## Sn2AuSr (space group Cmcm)
DFT-r2SCAN results
absolute value of eQV_zz/h at the gold nucleus: 88.1 MHz
max. NQR freq. (Au): 44.1 MHz

## Ir2RuNi2 (space group Immm)
DFT-r2SCAN results
ΘCW: 190 K

## Co6MnMo (space group Pmm2)
r²SCAN + spin-orbit coupling results
Mo orbital magnetic moment (spin quantization axis along b): -0.005 Bohr magnetons
Mn orbital magnetic moment (spin quantization axis along b): 0.022 Bohr magnetons
orbital magnetic moment of molybdenum with spins along the a axis: -0.007 Bohr magnetons
orbital magnetic moment of manganese with spins along the a axis: 0.018 Bohr magnetons

## Li2NbO3 (space group P-1)
DFT-r2SCAN results
modulus of rigidity: 87.7 GPa
elastic modulus (E): 215 GPa
transverse contraction ratio: 0.22
volumetric mass density: 4.57 g/cc
bulk modulus B: 115 GPa
universal anisotropy index A^U: 1.1

## Pd2IrLa4 (space group C2/m), recoil-free γ-ray resonance absorption by iridium-193
DFT-r2SCAN results
quadrupolar splitting for Ir: -1.84 mm/s
Ir-site Vzz: -11.7 ×10²¹ V/m²
η of the EFG at Ir: 0.35

## In5Ir2La (space group Immm), recoil-free γ-ray resonance absorption by iridium-193
DFT-r2SCAN results
quadrupolar splitting for Ir: 1.18 mm/s
Ir-site Vzz: 7.66 ×10²¹ V/m²
η of the EFG at Ir: 0.01

## α-BaHfP2O8, O vacancy defect (Vac_O), Wyckoff position 4i (0.31, 0, 0.9)
DFT-HSE06 results
remark: further charges may be stable
ε(0/2+) − Ev: 3.01 eV
Ec − ε(0/2+): 3.81 eV

## film of a-Ti0.8Al0.2O1.9 on MoSe2 monolayer
r²SCAN with hybrid band edges results
remark: a learned potential made the glass; this method failed its lab check
conduction band offset (barrier for electrons): 0.21 eV